tetragonal intermetallic Sr₆Cd₅ in I4/mmm, no. 139, (0 0 1)-oriented surface by r²SCAN (remark: on (001), N next to Sr, H to Cd and Sr) => energy of NH3's fragments side by side in r2SCAN -1.43 eV